With ωB97M-V//r2SCAN+rVV10, we obtain for In(NMe2)3 adsorbed on hydroxylated β-Ga2O3(010), with 5.8 terminal OH and 5.8 bridging OH per nm² (coverage 0.73 per nm², intact) (remark: not checked against measurements; counts from the monomer, though the vapour can be largely dimers; at best metastable, as a reacted form is lower in r2SCAN+rVV10; a bond of the surface opens) a ΔE_ads (negative means binding) of -2.64 eV.

With HSE06 ΔSCF on r2SCAN geometries, we obtain for the nearest metal to an H on metal at an O vacancy holding two H (charge 0) in amorphous mixed oxide of indium, gallium and zinc in the atomic proportions 3:1:2 (remark: not checked against measurements; a learned potential made the glass; some sites include a lasting rearrangement of the glass) an average In 3d chemical shift at 5 indium sites from the mean indium binding energy in the defect-free film of 0.05 eV, an In 3d XPS binding-energy shift from the element's average in the defect-free film (lowest of 5 sites occupied by In) of -0.20 eV, a maximum ΔEB(In 3d) over 5 In-occupied sites, referenced to the mean for In in the defect-free film of 0.22 eV and a 1-sigma scatter of the In 3d core-electron binding energy shift (ΔCEBE) across 5 sites where the atom concerned is indium of 0.18 eV.

Calculations on the gas-phase reaction TiCp2(OiPr)2 → TiCp2H(OiPr) + Me2CO with PBE0-D3(BJ) yield an imaginary frequency of the transition state (absolute value) of 254 cm^-1, a transition-state C-H bond length (bond being broken) of 1.340 Å, a transition-state Ti-O bond length (bond being broken) of 2.757 Å and a r‡(Ti···H), forming of 1.813 Å.

Calculations on an isolated system of one neutral sulfur atom and one neutral cobalt atom (lowest electronic state found, relative to the separate atoms) with scalar-relativistic Hartree-Fock (remark: not checked against measurements) yield an interaction energy ΔE_int at 1.1 Å of 39.42 eV, an interaction energy ΔE_int at 1.2 Å of 26.15 eV, an interaction energy ΔE_int at 1.3 Å of 16.97 eV, an interaction energy ΔE_int at 1.4 Å of 10.78 eV, an interaction energy ΔE_int at 1.5 Å of 6.584 eV and an interaction energy ΔE_int at 1.6 Å of 3.748 eV.

Calculations on the gas-phase dissociative ionization e⁻ + InCl3(OH2) → InCl3 + H2O⁺ + 2 e⁻ with ωB97M-V//ωB97X-D3(BJ) (remark: not checked against measurements) yield a thermodynamic threshold energy at 0 K of 13.29 eV.

With r2SCAN+rVV10, we obtain for hydroxylated monoclinic HfO2(-111), with 2.3 terminal OH and 2.3 bridging OH per nm², after replacing 3.1 OH per nm² by F (1.31 nm² cell) a ⟨q_Bader⟩ before modification, surface Hf sites taking up 1 added F of 2.72 e, a mean Bader charge of surface Hf bonded to 1 added F, after modification of 2.75 e, an average backbond length to O before the modification for surface Hf bound to 1 of the added F (intact backbonds only) of 2.154 Å and a mean bond distance from surface Hf carrying 1 added F to its back-bonded O neighbours, intact bonds, after modification of 2.154 Å.

With HSE06 on r2SCAN geometries, we obtain for an O atom (bonded to 2 In and 2 Zn; 2.73 Å from the defect) at interstitial H (charge -1; as H on metal; nearest metals Zn at 1.6 Å, Zn at 1.8 Å, Ga at 3.0 Å, Zn at 3.4 Å and Zn at 3.4 Å) in amorphous InGaZnO4 cooled from the melt at 3 K/ps (remark: such values missed their lab check; a learned potential made the glass; usually not the lowest form at this charge; includes a lasting rearrangement of the glass) a nuclear quadrupole coupling constant C_Q of ¹⁷O of 3.70 MHz.

Calculations on Zn on Si's site in alpha-quartz SiO2 [P3221] (in its lowest form at each charge) with HSEsol (remark: the supercell may bias an open shell's anisotropy; not checked against measurements) yield a dE_f/dε_∥ ((001) biaxial strain, tension positive, charge state -1, EF = E_VBM) of -48 meV/%, a strain sensitivity of the defect formation energy under [100] uniaxial tensile stress, signed minimum over orientations (q = -1, Fermi level at VBM) of -29 meV/% and a maximum strain derivative of the defect formation energy over orientations, uniaxial tension along [100], charge state -1, Fermi level at the VBM of -6 meV/%.

With LAK on r2SCAN geometries, we obtain for heavily Sn-doped 4H-SiC (P6_3mc) with 2.78% substitution on the C sublattice (1.3×10²¹ cm⁻³) (periodic array of neutral dopants, site beside 4 Si (hexagonal), at the undoped r2SCAN lattice, site symmetry 3m, no spin-orbit coupling) (remark: not checked against measurements; another form is close in energy, and other methods may prefer it) a shift of the lowest split CBM level upon doping of -0.135 eV, a spectral weight of the lowest CBM-derived level of 81 %, a doping-induced shift of the second-lowest level of the split conduction band edge of 0.078 eV and a spectral weight of the second-lowest level of the split conduction band edge of 10 %.

With detailed balance with unit sticking on r2SCAN+rVV10//rev-vdW-DF2, we obtain for CH3NCH2 surface species on an MoSi2(112) slab (tetragonal, Si-terminated) (remark: the same calculation in rev-vdW-DF2 missed its lab check on binding energies) a log10 k_des(200 °C) in s⁻¹ of -0.8, a log10 k_des(300 °C) in s⁻¹ of 2.5 and a log10 k_des(400 °C) in s⁻¹ of 4.7.

Calculations on substitutional C on the O site next to substitutional N on the O site (C_O–N_O) in hafnium zirconium oxide HfZrO4 [Pc, monoclinic] (polar orthorhombic phase, Hf and Zr in alternate (001) planes, charge -1, on the O site with 2 Hf at 2.12 to 2.24 Å and 2 Zr at 2.15 to 2.26 Å and the O site with 2 Zr at 2.04 to 2.16 Å and 1 Hf at 2.13 Å, atom: N with 1 C at 1.52 Å, 2 Hf at 2.07 to 2.88 Å and 2 Zr at 2.18 Å, part of the defect) with HSE06 ΔSCF on r2SCAN geometries (remark: such values missed their lab check) yield a N 1s core-level binding energy shift relative to substitutional N on the O site in charge state -1 of 1.30 eV.

Calculations on gaseous MoCl5⁺ (singlet, cation of: molybdenum pentachloride) with ωB97X-D3(BJ) yield a Hirshfeld charge on Mo of 0.80 e, a lowest Hirshfeld partial charge on any Cl atom of 0.01 e and a maximum Cl partial atomic charge (Hirshfeld) of 0.06 e.

With r2SCAN + spin-orbit coupling + Boltzmann transport with a constant mean free path, we obtain for rock-salt ZrC (r2SCAN structure) (remark: the same calculation in r2SCAN missed its lab check; the mean Hall coefficient's sign depends on the scattering that is assumed) an ordinary Hall coefficient R0 in the weak-field limit at 295 K (negative for electron-like carriers) of -7.96 ×10⁻¹⁰ m³/C.

Calculations on the reaction Ni(CH2CHCH2)Cp(g) + SiH2Cl2(g) → NiSi(s) + 8/5 CpH(g) + 1/5 H2(g) + 2 HCl(g) with optB88-vdW//rev-vdW-DF2 (remark: this method missed its lab check, putting depositions too far uphill) yield a ZPE-uncorrected reaction energy (electronic energies only) of 0.37 eV, a Gibbs free energy change at 200 °C for gaseous reactants and products each at 1 bar of -0.79 eV, a Gibbs free energy change at 300 °C for gaseous reactants and products each at 1 bar of -1.01 eV and a Gibbs free energy change at 400 °C for gaseous reactants and products each at 1 bar of -1.23 eV.

With r2SCAN + Boltzmann transport, we obtain for face-centered cubic Ir a phonon-limited electron mean free path at 295 K, calculated as ρλ divided by the phonon-limited resistivity of 8.01 nm and an electronic mean free path at 295 K, weighted by contribution to the current of 8.63 nm.

Calculations on an O atom (bonded to 2 In and 2 Zn; 3.44 Å from the defect) at an O vacancy (charge +2; the missing O was bonded to 1 In and 3 Zn; nearest metals Zn at 2.0 Å, Zn at 2.3 Å, In at 2.6 Å, Zn at 2.7 Å and Zn at 3.3 Å) in amorphous In-Zn-O with In:Zn = 1:3 with r²SCAN (remark: not checked against measurements; a learned potential made the glass; without the cell's charged background, about 0.2 eV higher per unit of positive charge; with the core hole its sign may differ) yield an O 1s binding energy shift in the initial-state approximation, relative to the O mean in the pristine film of 0.10 eV and an O 1s BE shift (initial state only, same atom, defective minus pristine) of 0.12 eV.

With r2SCAN+rVV10, we obtain for Y-doped ferroelectric ZrO2 (Pca21, 12.5% cation substitution, 3.12% of O sites vacant for charge compensation) with dopants filling adjacent (001) cation planes one after another (stress-free, Zr28Y4O62 cell) (remark: not checked against measurements; the polar phase is strongly distorted) a BH of 203 GPa and a Hill-averaged shear modulus of 85 GPa.

With HISS, we obtain for substitutional Ni on the Ga site (Ni_Ga) in wurtzite GaN (net spin 3 μB at charge 0 and 2 μB at charge -1) a generalized coordinate change ΔQ, charge states 0/-1 of 1.04 amu^½ Å and a largest atomic displacement between the 0 and -1 charge states of 0.13 Å.

With rev-vdW-DF2, we obtain for the reaction Rh(MeCp)* → Rh* + (MeCp)* on Rh(111) (remark: this method puts whole depositions too far uphill) a ΔE_rxn (species adsorbed separately) of 0.17 eV.

Calculations on Sc-doped polar orthorhombic ZrO2 (Pca2₁) with Sc on 6.25% of cation sites and charge-compensating vacancies on 1.56% of O sites ((111) film at -2% biaxial strain, one quasi-random Zr30Sc2O63 cell) with r2SCAN+rVV10 (remark: not checked against measurements) yield a direction-averaged clamped-strain static permittivity of 23.7, an out-of-plane static dielectric constant at fixed strain of 24.3, a mean high-frequency relative permittivity of 5.01, a static dielectric constant along the long a axis at fixed strain of 20.1, an ε22^S (static) of 24.2 and an ε33^S (static, polar axis c) of 26.9.

With HSE06, we obtain for substitutional Na on the In site (Na_In) in zinc-blende InSb [F-43m, cubic] (remark: a further charge may be stable; this method missed its lab check) a q_max (stable charge states) of 0.00 e.

With r2SCAN + a Boltzmann size-effect model, we obtain for intermetallic CaPd5 [P6/mmm, hexagonal] ((0001) top surface, current along [11-20], single crystal with fully diffuse surfaces) (remark: not checked against measurements; its bulk resistivity comes from a calculation that missed its lab check) a ρ(295 K) of a square wire, w = h = 5 nm of 43.0 μΩ-cm, a ρ(295 K) of a square wire, w = h = 10 nm of 32.4 μΩ-cm and a ρ(295 K) of a square wire, w = h = 20 nm of 26.9 μΩ-cm.

With rev-vdW-DF2, we obtain for one Ga atom on defect-free freestanding single-layer 1H-NbS2 (at the transition state for passing through) a d⊥ from the sheet mid-plane of 0.73 Å, an electrons lost by Ga according to Bader charge analysis of 0.73 e, a Hirshfeld magnetic moment of Ga of 0.00 Bohr magnetons, a spin moment of the whole cell (N↑ − N↓) of 0 Bohr magnetons, a distance of closest approach between Ga and S atoms of 2.19 Å and a distance of closest approach between Ga and Nb atoms of 2.58 Å.

With r2SCAN+rVV10//rev-vdW-DF2, we obtain for the elementary step cyclo[CH2CH2CH2CH2CH]* → cyclo[CH2CH2CH2CHCH]* + H* on ScSi(010) (Sc/Si termination, lattice parameters c < a < b) (remark: not checked against measurements; the program warned about an electronic state) a ΔE_rxn (species adsorbed separately) of 0.41 eV.